r2SCAN+rVV10//rev-vdW-DF2 gives the reaction CHCHCCH2O* → CCHCCH2O* + H* on Ru(10-11) (remark: the same calculation in rev-vdW-DF2 missed its lab check) an activation barrier from the adsorbed reactant of 0.68 eV.